With revPBE, we obtain for WMoAl10 in P312 a calculated band-gap energy of 0.0 eV.
Calculations on BaFBr in P4/nmm (on the lattice of SrFBr) with HSE06@PBE yield a calculated band-gap energy of 5.5 eV.
Calculations on La4LuSc3O12 in P-1 (+4.5% shear strain between [010] and [100]) with PBE0 yield a calculated band-gap energy of 6.6 eV.
Calculations on Cu3In2GaO6 in P-3m1 with HSEsol yield a calculated band-gap energy of 1.7 eV.